At the DFT-PBEsol level, Ag₃Pb₃AuBi (Pmm2, orthorhombic) shows a mean atomic volume of 23.6 Å^3/atom.